Task: estimate the PBEsol result for the gold–vacancy pair moving on the cobalt sublattice in fluorite-type cobalt disilicide (path: the lowest for long-range travel) (remark: not checked against measurements).
Answer: lowest principal value of the saddle's elastic dipole less the ground state's orientation average (positive if it expands the crystal) 2.0 eV, middle principal value of the saddle's elastic dipole less the ground state's orientation average (positive if it expands the crystal) 4.7 eV and highest principal value of the saddle's elastic dipole less the ground state's orientation average (positive if it expands the crystal) 9.0 eV

Task: estimate the HSE06 result for a Si vacancy with added H near the interface of SiO2 on the polar faces of 4H-SiC (3.2 Å into the 4H-SiC from interface 1, the Si face, (0001), of 4H-SiC against SiO2) (remark: one site in one model; the passivant doesn't stay bonded at the defect; the defect moves or rebonds away from this site).
Answer: net spin moment (charge state +3) 0.00 μB, length of the H atom's shortest bond, to Si (charge state +3) 1.806 Å and intrinsic atomic orbital (IAO) charge of the H atom (charge state +3) -0.19 e

Q: What does HSE06+rVV10 on r²SCAN+rVV10 geometries give for single Ti atom on suspended single-layer 1H-WS₂ with one V_S in the top face (where it lands from above, in a periodic sheet of 80 atoms)?
A: The highest filled level relative to the vacuum (on the atom's side) is -5.70 eV and the lowest empty level relative to the vacuum (on the atom's side) is -3.55 eV.

Task: estimate the PBE0-D3(BJ) result for gaseous V(OH)4.
Answer: shortest V-O distance (centre to ligand) 1.768 Å, longest V-O distance (centre to ligand) 1.780 Å, intrinsic atomic orbital charge on the central V 1.57 e and Bader charge on the central V 2.20 e

Q: What does LAK on r²SCAN geometries give for a Zn atom (bonded to 3 O and 1 H; to 4 O without the defect; 1.67 Å from the defect) at an O vacancy holding one H (charge -1; as H on metal; the missing O was bonded to 1 In and 2 Zn; nearest metals Zn at 1.9 Å, Zn at 2.3 Å, Zn at 2.9 Å, In at 2.9 Å and Zn at 3.3 Å) in amorphous InGaZnO_x (In/Ga/Zn molar ratio 1/1/2) (remark: such values missed their lab check; a learned potential made the glass; it may ionize in a larger cell; metals trap two of the electrons, and in HSE06 such forms are almost never as stable as charge +1; includes a lasting rearrangement of the glass)?
A: The quadrupole coupling C_Q of ⁶⁷Zn is 17.7 MHz.

Task: estimate the r²SCAN+rVV10 result for Mo(110).
Answer: work function 4.75 eV

Q: What does LAK on r²SCAN geometries give for an O atom (bonded to 1 In, 1 Ga and 1 Zn; 3.52 Å from the defect) at interstitial H (charge -1; as a hydroxyl; nearest metals Zn at 2.3 Å, In at 2.5 Å, Ga at 2.6 Å, In at 2.8 Å and In at 3.4 Å) in amorphous InGaZnO_x (In/Ga/Zn molar ratio 3/2/1) (remark: such values missed their lab check; a learned potential made the glass; it may ionize in a larger cell; metals trap two of the electrons, and in HSE06 such forms are almost never as stable as charge +1)?
A: The quadrupole coupling C_Q of ¹⁷O is -4.95 MHz.

Task: estimate the r²SCAN-D4//ωB97X-D3(BJ) result for the gas-phase ligand exchange Hf(N(CH3)2)4 + AlH3 → HfH(N(CH3)2)3 + AlH2(N(CH3)2) (remark: not checked against measurements).
Answer: reaction enthalpy at 298 K -7.6 kJ/mol

Task: estimate the r²SCAN+rVV10 result for the polar Pca2₁ phase of Hf₀.₅Zr₀.₅O₂ with 6.25 cat.% Gd and compensating vacancies on 1.56% of O sites (clamped to the polar phase's (001) plane at -1% biaxial strain, in its own lowest orientation, one quasi-random Hf15Zr15Gd2O63 cell).
Answer: volume per cation site 33.49 Å³ and mean in-plane stress (positive if tensile) -4.6 GPa

Q: What does HSE06 (partly with r²SCAN force constants) + T-matrix and Boltzmann transport give for the Cᵢ defect in α-germanium (charge +1, 1 unpaired electron, no free-carrier scattering) (remark: the same calculation in r2SCAN missed its lab check on dopants that give free carriers; leaves out scattering by the defect's spin or reorientation; rough, as its electronic state depends on the k-points)?
A: The lattice thermal conductivity at 300 K (1e17 defects/cm³) is 66.4 W/(m K), the lattice thermal conductivity at 300 K (1e18 defects/cm³) is 65.4 W/(m K), the lattice thermal conductivity at 300 K (1e19 defects/cm³) is 58.6 W/(m K), the lattice thermal conductivity at 300 K (1e20 defects/cm³) is 37.7 W/(m K) and the lattice thermal conductivity at 300 K (1e21 defects/cm³) is 15.0 W/(m K).

Task: estimate the ωB97M-V/C-PCM//B3LYP-D4 result for the aqueous Ga(OH)₂(H₂O)-AsH₂ + H₃PO₄ reaction (Ga–As cleavage, GaAs cluster model) (2 further explicit waters, etchant at 1 mol/L, a path on which the metal first binds the new group) (remark: this method missed its lab check; the metal has fewer neighbors than in many solids, so may react far more easily than its film; the metal may hold too few waters; ωB97M-V's barriers on metals are below measured ones).
Answer: Gibbs energy barrier at 25 °C (largest rise from the reactants or any minimum reached first) 89.8 kJ/mol and log10 of the Eyring rate per bond in s⁻¹ (25 °C, 1 mol/L of etchant) -2.9

Q: What does RPBE//r²SCAN+rVV10 give for the removal of one surface atom as CF2(g) on initially bare diamond(100), with symmetric dimers (2×1), after adsorbing 2.0 F per nm² (1.01 nm² cell) (remark: not checked against measurements; an upper bound; its electronic state is in doubt; r2SCAN+rVV10's magnetism here may be an artefact)?
A: The removal energy (at the easiest site found, with any ligands taken from the surface) is 7.35 eV.

Task: estimate the RPBE//rev-vdW-DF2 result for the step from cyclo[C(CH₂CH₂)CH(O)CHCHCHCH]* and O* (initial state) to cyclo[C(CH₂CH)CH(O)CHCHCHCH]* and OH* (final state) on the Ru(101̄1) facet.
Answer: activation barrier from the separately adsorbed reactants 1.30 eV

Q: What does r2SCAN give for an O atom (bonded to 3 In; 3.26 Å from the defect) at an O vacancy (charge 0; the missing O was bonded to 3 In; nearest metals In at 1.5 Å, In at 1.9 Å, In at 2.6 Å, In at 3.0 Å and In at 3.5 Å) in amorphous In-Ga-Zn oxide (In:Ga:Zn = 10:1:1) (remark: such values missed their lab check; a learned potential made the glass)?
A: The quadrupole coupling C_Q of ¹⁷O is 5.40 MHz and the field-gradient asymmetry η is 0.47.

Task: estimate the r2SCAN result for wurtzite AlN with In on 8.33% of the cation sites ((0001) film at +2% biaxial strain, one quasi-random Al44In4N48 cell, uniform polarization reversal through the layered hexagonal structure) (remark: not checked against measurements).
Answer: switching barrier 332.9 meV per formula unit, energy of the reversed state relative to the start, with the dopants left in place 0.1 meV per formula unit and spontaneous polarization (half the charge switched along c) 123.3 μC/cm²

Q: What does harmonic transition-state theory on optB88-vdW//rev-vdW-DF2 give for the reaction CH2C(CH2)NC* → CH2CCH2* + CN* on Ni-terminated δ-Ni2Si(100) (axes b < a < c) (remark: the same calculation in rev-vdW-DF2 missed its lab check on barriers)?
A: The log10 of the forward rate constant in s⁻¹ (200 °C) is 0.5, the log10 of the forward rate constant in s⁻¹ (300 °C) is 2.9, the log10 of the forward rate constant in s⁻¹ (400 °C) is 4.5 and the log10 of the backward rate constant in s⁻¹ (300 °C, per site at unit coverages) is 2.7.